Computed values

DFT-HSE06 predicts that Ca₃Mg₂Ag (P4/mmm, No. 123) has a computed band gap of 0.00 eV.
Experiment gives bulk InSn (phase not stated) a band gap of 0 eV (a metal, no gap). HSE12 predicts that the (11-20) surface of InSn (P-6m2) (9.7 Å film) has a computed band gap of 0.00 eV.
PBEsol+DMFT predicts that a (100) slab of YMn₂PN (Cmcm, No. 63) (7.1 Å slab) has a computed band gap of 0.00 eV.
MN15 gives As₄Te₃ (C2/m, No. 12) a computed band gap of 0.86 eV.